Calculated properties

[DFT (PBE)] monoclinic PbGeTeS (space group #7): calculated least direct gap = 0.61 eV
[hybrid DFT (HSE06)] LiBS2O8 (space group C2): calculated least direct gap = 9.03 eV